amorphous LaAlO3, reaction Al-O + CH3OH → Al-OCH3 + H-O of one molecule with one Al-O bond, at one 1.72 Å bond picked as typical, with the attacked Al bonded to 4 O, and the leaving O to 1 Al and 2 La at angles of 127° and 127° to the bond, in the product by r2SCAN+rVV10 (remark: a learned potential made the glass; other bonds change too; the molecule splits at another bond first; the attacked bond doesn't fully break) → partial charge of the attacked aluminum from Bader analysis 2.50 e, Bader charge of the leaving oxygen -1.44 e, Bader charge of the oxygen from the molecule -1.34 e, atoms-in-molecules (AIM) net charge of the transferred hydrogen 0.58 e